First-principles data

FeO (ferrous oxide) (C2/c)
functional: r²SCAN+U
bulk modulus: 162 GPa
measured: FeO (B1 (NaCl type), Fm-3m): bulk modulus 146 GPa (300 K, nonstoichiometric FexO, hydrostatic compression, pressure derivative 4, diamond-anvil synchrotron XRD)